First-principles data

crystal & symmetry & case & method & remark & result \\
\hline
zinc blende Si$_{0.5}$Ge$_{0.5}$ & - & interstitial hydrogen atom next to an interstitial oxygen atom, ordered compound, not a random alloy, M$_{tot}$(q = +1) = 0 μB, M$_{tot}$(q = 0) = 1 μB, q = 0 in a local, not global, energy minimum & r²SCAN & one charge is never the lowest (negative U); one charge would lose its carrier to a band; depends on the cell's size; such barriers missed their lab check, and real ones can be far lower & ΔE$_b$ for electron capture, q = +1 (classical, from potential energy curves along the configuration coordinate) 0.01 eV; Marcus activation energy for electron capture by the defect in charge state +1 0.01 eV \\
4H-SiC & P63mc & N on C's site next to a vacancy of Si, on the hexagonal site of C and the quasi-cubic site of Si, net spin 1 μB at charge -2 and 0 μB at charge -3 & r²SCAN & the carrier changes its orbital on the way; such barriers missed their lab check, and real ones can be far lower & ΔE$_b$ for electron capture, q = -2 (classical, from potential energy curves along the configuration coordinate) 0.00 eV; Marcus activation energy for electron capture by the defect in charge state -2 0.00 eV \\
wurtzite GaN & P63mc & As on N's site next to a vacancy of N, net spin 0 μB at charge +3 and 1 μB at charge +2, in a metastable form at charge +2 & HISS & one charge is never the lowest (negative U); such barriers missed their lab check, and real ones can be far lower & ΔE$_b$ for electron capture, q = +3 (classical, from potential energy curves along the configuration coordinate) 1.48 eV; Marcus activation energy for electron capture by the defect in charge state +3 1.21 eV; classical hole trapping barrier from configuration-coordinate potential energy curves, defect charge +2 before capture 0.00 eV; Marcus-theory energy barrier to hole capture, initial charge +2 0.00 eV \\
alpha-quartz SiO2 & P3221 & vacancy of O next to interstitial H, net spin 0 μB at charge +3 and 1 μB at charge +2 & DD-r²SCAN & one charge is never the lowest (negative U); the pair isn't bound at some charges; an unsure charge correction; the carrier changes its orbital on the way; such barriers missed their lab check, and real ones can be far lower & classical hole trapping barrier from configuration-coordinate potential energy curves, defect charge +2 before capture 1.45 eV; Marcus-theory energy barrier to hole capture, initial charge +2 0.60 eV \\
beta-Si3N4 & P63/m & O on N's site next to a vacancy of N, on the N site with 3 Si neighbours at a mean 1.73 Å and the N site with 3 Si neighbours at a mean 1.74 Å, net spin 1 μB at charge +1 and 0 μB at charge 0 & HSE & one charge is never the lowest (negative U); from an extrapolated curve; such barriers missed their lab check, and real ones can be far lower & ΔE$_b$ for electron capture, q = +1 (classical, from potential energy curves along the configuration coordinate) 2.07 eV \\
wurtzite zinc monoxide & P6$_3$mc & tellurium atom occupying an oxygen lattice site, total magnetic moment 0 μB for q = +6 and 1 μB for q = +5 & r²SCAN & the same atoms are lower as another defect; it has rearranged away from the named sites; one charge is never the lowest (negative U); an unsure charge correction; one vibration describes it poorly; from an extrapolated curve; such barriers missed their lab check, and real ones can be far lower & ΔE$_b$ for electron capture, q = +6 (classical, from potential energy curves along the configuration coordinate) 0.33 eV; Marcus activation energy for electron capture by the defect in charge state +6 0.10 eV; classical hole trapping barrier from configuration-coordinate potential energy curves, defect charge +5 before capture 1.01 eV; Marcus-theory energy barrier to hole capture, initial charge +5 0.44 eV \\
wurtzite BeO & P63mc & Li on Be's site, net spin 2 μB at charge +1 and 1 μB at charge 0 & HSE & from an extrapolated curve; such barriers missed their lab check, and real ones can be far lower & classical hole trapping barrier from configuration-coordinate potential energy curves, defect charge 0 before capture 0.20 eV; Marcus-theory energy barrier to hole capture, initial charge 0 0.20 eV \\
monoclinic hafnium dioxide & P2$_1$/c & lutetium atom occupying a hafnium lattice site next to a lutetium atom occupying a hafnium lattice site, M$_{tot}$ = 0 μ_B at q = 0, M$_{tot}$ = 1 μ_B at q = -1, metastable state at q = -1 & HSE & one charge is never the lowest (negative U); the carrier changes its orbital on the way; one vibration describes it poorly; the host also self-traps holes; from an extrapolated curve; such barriers missed their lab check, and real ones can be far lower & classical hole trapping barrier from configuration-coordinate potential energy curves, defect charge -1 before capture 0.83 eV; Marcus-theory energy barrier to hole capture, initial charge -1 0.26 eV \\
β-Ga2O3 & C2/m & K on Ga's site, on the Ga site with 4 O neighbours at a mean 1.84 Å, net spin 4 μB at charge +2 and 3 μB at charge +1, in a metastable form at charge +1 & HISS & the same atoms are lower as another defect; the spin is unsure; the host also self-traps holes; such barriers missed their lab check, and real ones can be far lower & classical hole trapping barrier from configuration-coordinate potential energy curves, defect charge +1 before capture 0.04 eV; Marcus-theory energy barrier to hole capture, initial charge +1 0.04 eV \\
indium gallium zinc oxide (InGaZnO$_4$) & P2/m & gallium vacancy defect next to an oxygen vacancy defect, cation-ordered structure, O site coordinated by 2 Ga + 2 Zn, average distance 1.99 Å, total magnetic moment 1 μB for q = +2 and 2 μB for q = +1, metastable configuration for q = +2 & DD-r²SCAN & may be a broken-symmetry spin state; one charge is never the lowest (negative U); the carrier's state changes on the way, so the curve is extrapolated; from an extrapolated curve; such barriers missed their lab check, and real ones can be far lower & ΔE$_b$ for electron capture, q = +2 (classical, from potential energy curves along the configuration coordinate) 0.77 eV \\
zinc-blende GaAs & F-43m & Os on Ga's site, net spin 0 μB at charge +1 and 1 μB at charge 0 & HISS & from an extrapolated curve; such barriers missed their lab check, and real ones can be far lower & ΔE$_b$ for electron capture, q = +1 (classical, from potential energy curves along the configuration coordinate) 0.72 eV \\
α-germanium & - & substitutional arsenic dopant next to a single vacancy, total magnetic moment 1 μB for q = 0 and 0 μB for q = -1 & HISS & the spin is unsure; a lower electronic state was found; from an extrapolated curve; such barriers missed their lab check, and real ones can be far lower & classical hole trapping barrier from configuration-coordinate potential energy curves, defect charge -1 before capture 0.09 eV \\
bixbyite indium sesquioxide & - & indium vacancy defect next to an interstitial fluorine atom, In site with 6 O ligands, mean bond length 2.19 Å, net spin moment 2 μB when the charge is 0 and 1 μB when it is -1 & r²SCAN & the same atoms are lower as another defect; one charge is never the lowest (negative U); the host also self-traps holes; from an extrapolated curve; such barriers missed their lab check, and real ones can be far lower & classical hole trapping barrier from configuration-coordinate potential energy curves, defect charge -1 before capture 0.10 eV; Marcus-theory energy barrier to hole capture, initial charge -1 0.02 eV \\
α-aluminium oxide & R-3c & technetium atom occupying an aluminum lattice site, total magnetic moment 2 μB for q = 0 and 1 μB for q = -1 & HSE & such barriers missed their lab check, and real ones can be far lower & ΔE$_b$ for electron capture, q = 0 (classical, from potential energy curves along the configuration coordinate) 0.60 eV; Marcus activation energy for electron capture by the defect in charge state 0 0.58 eV \\
rutile TiO2 & P42/mnm & Ni on Ti's site, net spin 1 μB at charge -1 and 2 μB at charge -2 & HSE & depends on the cell's size; the host also self-traps holes; such barriers missed their lab check, and real ones can be far lower & classical hole trapping barrier from configuration-coordinate potential energy curves, defect charge -2 before capture 0.02 eV; Marcus-theory energy barrier to hole capture, initial charge -2 0.02 eV \\
zinc blende indium monophosphide & - & manganese atom occupying an indium lattice site, total magnetic moment 4 μB for q = 0 and 5 μB for q = -1 & HSE & depends on the cell's size; from an extrapolated curve; such barriers missed their lab check, and real ones can be far lower & ΔE$_b$ for electron capture, q = 0 (classical, from potential energy curves along the configuration coordinate) 2.15 eV; classical hole trapping barrier from configuration-coordinate potential energy curves, defect charge -1 before capture 0.05 eV \\
wurtzite aluminium nitride & - & silicon atom occupying an aluminum lattice site next to a nitrogen vacancy defect, M$_{tot}$ = 1 μ_B at q = -1, M$_{tot}$ = 0 μ_B at q = -2, metastable state at q = -1 & DD-r²SCAN & one charge is never the lowest (negative U); such barriers missed their lab check, and real ones can be far lower & ΔE$_b$ for electron capture, q = -1 (classical, from potential energy curves along the configuration coordinate) 0.12 eV; Marcus activation energy for electron capture by the defect in charge state -1 0.04 eV \\
monoclinic zirconium oxide & P2$_1$/c & selenium atom occupying an oxygen lattice site, O site with 3 Zr ligands, mean bond length 2.09 Å, net spin moment 1 μB when the charge is +3 and 0 μB when it is +2 & HISS & it has rearranged away from the named sites; one charge is never the lowest (negative U); the host also self-traps holes; such barriers missed their lab check, and real ones can be far lower & classical hole trapping barrier from configuration-coordinate potential energy curves, defect charge +2 before capture 0.16 eV; Marcus-theory energy barrier to hole capture, initial charge +2 0.11 eV \\
diamond (carbon) & - & substitutional oxygen dopant, total magnetic moment 0 μB for q = +2 and 1 μB for q = +1 & HSE & the carrier changes its orbital on the way; such barriers missed their lab check, and real ones can be far lower & classical hole trapping barrier from configuration-coordinate potential energy curves, defect charge +1 before capture 0.00 eV \\
hexagonal lanthanum(III) oxide & - & bismuth atom occupying a lanthanum lattice site, M$_{tot}$ = 0 μ_B at q = 0, M$_{tot}$ = 1 μ_B at q = -1, metastable state at q = 0 & HSE & one charge is never the lowest (negative U); from an extrapolated curve; such barriers missed their lab check, and real ones can be far lower & ΔE$_b$ for electron capture, q = 0 (classical, from potential energy curves along the configuration coordinate) 0.02 eV; Marcus activation energy for electron capture by the defect in charge state 0 0.01 eV \\
zinc blende aluminium arsenide & - & chromium atom occupying an aluminum lattice site, total magnetic moment 3 μB for q = 0 and 4 μB for q = -1 & r²SCAN & from an extrapolated curve; such barriers missed their lab check, and real ones can be far lower & ΔE$_b$ for electron capture, q = 0 (classical, from potential energy curves along the configuration coordinate) 0.55 eV; classical hole trapping barrier from configuration-coordinate potential energy curves, defect charge -1 before capture 1.12 eV \\
cassiterite (tin(IV) oxide) & - & magnesium atom occupying a tin lattice site, total magnetic moment 2 μB for q = 0 and 1 μB for q = -1 & HISS & from an extrapolated curve; such barriers missed their lab check, and real ones can be far lower & classical hole trapping barrier from configuration-coordinate potential energy curves, defect charge -1 before capture 0.01 eV \\
rhombohedral LaAlO3 & R-3c & Mg on Al's site, net spin 3 μB at charge +2 and 2 μB at charge +1 & HISS & from an extrapolated curve; such barriers missed their lab check, and real ones can be far lower & ΔE$_b$ for electron capture, q = +2 (classical, from potential energy curves along the configuration coordinate) 2.40 eV; Marcus-theory energy barrier to hole capture, initial charge +1 0.15 eV \\
ordered Hf$_{0.5}$Zr$_{0.5}$O$_2$ & Pc & oxygen vacancy defect next to an interstitial hydrogen atom, O site, 2 Hf + 1 Zr neighbours at a mean 2.11 Å, net moment 1 μB at charge +2 and 0 μB at charge +1, metastable form at charge +1 & r²SCAN & one charge is never the lowest (negative U); the pair isn't bound at some charges; the host also self-traps holes; such barriers missed their lab check, and real ones can be far lower & classical hole trapping barrier from configuration-coordinate potential energy curves, defect charge +1 before capture 1.67 eV; Marcus-theory energy barrier to hole capture, initial charge +1 1.91 eV \\